{"compound": "hexagonal wurtzite Al0.75Y0.25N(0001) slab between the Si-terminated (111) surfaces of two CoSi2 electrodes shorted together", "system": "8 cation planes thick, ordered alloy with zigzag chains of the rarer cation, fluorite-type CoSi2 strained to fit the film, abrupt single-domain model", "method": "PBEsol with a finer k-mesh on r²SCAN+rVV10 geometries", "remark": "the same calculation in HSE06 missed its lab check; an electrode reconstructed", "electron barrier (interface that the polarization points away from) [eV]": 0.67, "electron barrier (interface that the polarization points toward) [eV]": 1.13, "hole barrier (interface that the polarization points away from) [eV]": 2.07, "hole barrier (interface that the polarization points toward) [eV]": 1.60}
{"compound": "clean (110) facet of W", "system": "reaction [S]* + HfCl4 → Cl* + [S]HfCl3* at a full inhibitor layer of benzenethiol (bound by PhSH → C6H5* + S* + ½ H2; 2.0 per nm²), 1.48 nm² slab cell, gas phase at 10 Pa", "method": "transition-state theory on rev-vdW-DF2//r²SCAN+rVV10", "remark": "not checked against measurements; with estimated vibrations", "log10 of the rate constant of the reaction from the adsorbed state in s⁻¹ (250 °C)": 11.0}
{"compound": "helium–thallium neutral-atom pair in isolation", "system": "lowest electronic state found, interaction energy divided by the bare nuclear Coulomb repulsion", "method": "scalar-relativistic r²SCAN", "remark": "not checked against measurements", "screening function (0.1 Å apart)": 0.422, "screening function (0.125 Å apart)": 0.359, "screening function (0.15 Å apart)": 0.306, "screening function (0.2 Å apart)": 0.227, "screening function (0.25 Å apart)": 0.175, "screening function (0.3 Å apart)": 0.140}
{"compound": "gas-phase dissociative ionization e⁻ + SiH3(OiPr) → SiH3 + OiPr⁺ (rearranged) + 2 e⁻", "method": "B2GP-PLYP-D3(BJ)//ωB97X-D3(BJ)", "remark": "not checked against measurements", "thermochemical threshold energy at 0 K [eV]": 10.36}
{"compound": "vanadium–tungsten neutral-atom pair in isolation", "system": "lowest-energy state found, with respect to the isolated atoms", "method": "scalar-relativistic PBE0", "remark": "not checked against measurements; lacks spin-orbit coupling, which matters here", "interaction energy (1.6 Å apart) [eV]": 1.189, "interaction energy (1.8 Å apart) [eV]": -1.528, "interaction energy (2 Å apart) [eV]": -2.034}
{"compound": "amorphous phase of In-Ga-Zn-O with 1:1:4 cation stoichiometry", "system": "O atom (bonded to 3 Zn; 1.90 Å from the defect) at interstitial H (charge +1; as a hydroxyl; nearest metals Zn at 2.3 Å, Zn at 2.4 Å, Zn at 2.4 Å, Zn at 2.6 Å and Zn at 2.7 Å)", "method": "r²SCAN", "remark": "such values missed their lab check; a learned potential made the glass; includes a lasting rearrangement of the glass", "quadrupole coupling C_Q of ¹⁷O [MHz]": 3.11, "field-gradient asymmetry η": 0.44}
{"compound": "gas-phase dissociative electron attachment e⁻ + RhMeCl → RhMe⁻ + Cl", "method": "B2GP-PLYP-D3(BJ)//ωB97X-D3(BJ)", "remark": "not checked against measurements; spin-contaminated", "thermochemical threshold energy at 0 K [eV]": 2.62}
{"compound": "Ru", "space_group": "P63/mmc", "lab value": "Ru (hcp, P63/mmc): bulk modulus = 320.8 GPa", "method": "r²SCAN", "bulk modulus [GPa]": 338}
{"compound": "Mo(CH2CHCH2)Cp(CO) adsorbed on Mo(321)", "method": "rev-vdW-DF2", "shortest bond from adsorbate Mo to surface Mo [Å]": 2.57, "shortest bond from adsorbate C to surface Mo [Å]": 2.16, "shortest bond from adsorbate O to surface Mo [Å]": 2.15, "longest C-C bond length within the adsorbate [Å]": 1.51, "longest Mo-C bond length within the adsorbate [Å]": 2.44, "Mo-H bond length within the adsorbate [Å]": 2.14}
{"compound": "cleavage of the Si–O bond in Si(OH)3-OH by aqueous H2F3⁻", "system": "1 M etchant, 3 more waters treated explicitly, associative channel", "method": "LC-ωPBE-D3(BJ)/SMD//B3LYP-D4", "remark": "this method missed its lab check; the change with temperature is unreliable", "log10 of the Eyring rate per bond in s⁻¹ (80 °C, 1 mol/L of etchant)": 3.4}
{"compound": "tetragonal barium metatitanate", "system": "Cr on the Ti site", "method": "HSE06", "remark": "the perfect host is probably unstable at 0 K; less sure for a partly filled d or f shell; a charge may not be stable; the host's gap is unsure; this method missed its lab check", "transition level above valence band (+1/0) [eV]": 1.14, "transition level below conduction band (+1/0) [eV]": 2.23, "transition level above valence band (0/-1) [eV]": 1.17, "transition level below conduction band (0/-1) [eV]": 2.19}
{"compound": "HfZrO4", "space_group": "Pc", "system": "F on O's site, polar orthorhombic phase, Hf and Zr in alternate (001) planes, charge 0, spin 1/2, on the O site with 1 Hf and 2 Zr at a mean 2.11 Å, about C1 symmetry, nucleus: Zr with 7 O at 2.07 to 2.22 Å, 3.33 Å from the atom with the most spin", "method": "HSE06", "remark": "hardly checked against measurements for such a metal; the orbital term is left out, and may be large; the isotropic part lacks core polarization", "axial ⁹¹Zr hyperfine coupling b (A∥ = a + 2b) [MHz]": -3.03}